- gaseous ZnEt(iPr), name: ethyl(isopropyl)zinc: ωB97M-V//ωB97X-D3(BJ) vertical ionization energy 8.40 eV
- clean TiN(100) slab, surface Ti atom (bonded to 5 N, and to O of the adsorbate; 0.1 Å below the adsorbate-free surface's top heavy atom; one of 2 alike) beside intact adsorbed hexafluoroacetylacetone (enol), at a coverage of 0.86/nm²: r²SCAN ΔSCF on r²SCAN+rVV10 geometries (remark: its lab check passed, but had no case like this; its calibration, in a metal, may not carry over; at best metastable, as a reacted form is lower) Ti 2p3/2 core-level binding energy (CLBE, Fermi-level reference, aligned to one measured peak) 455.00 eV
- Ge(111) surface covered with adsorbed hydrogen, neutral C atom on Ge's site, 1.25 nm² simulation cell: HSE06-D3(BJ)//r²SCAN+rVV10 (remark: r2SCAN+rVV10 missed its lab check) segregation energy from the eighth atomic layer to the top atomic layer (negative if favourable) -1.34 eV, segregation energy from the eighth atomic layer to the second atomic layer (negative if favourable) -0.62 eV, segregation energy from the eighth atomic layer to the third atomic layer (negative if favourable) -0.27 eV, segregation energy from the eighth atomic layer to the fourth atomic layer (negative if favourable) -0.07 eV
- clean (111) facet of Cu, reaction [C2H4S]H* + RuO4 → [C2H4S]ORuO2(OH)* at a full inhibitor layer of ethanethiol (bound by EtSH → C2H5S* + ½ H2; 6.1 per nm²), at a gas pressure of 10 Pa, in a 1.48 nm² simulation cell: transition-state theory on optB88-vdW//r²SCAN+rVV10 (remark: not checked against measurements; each molecule is taken to wait as the bound ion; the adsorbed precursor is ionized, so this holds only at about one per cell; with estimated vibrations) Arrhenius activation energy of the surface reaction starting from the adsorbed state at 250 °C 1.11 eV, base-10 logarithm of the unimolecular rate constant from the adsorbed state in s⁻¹ at 250 °C 0.9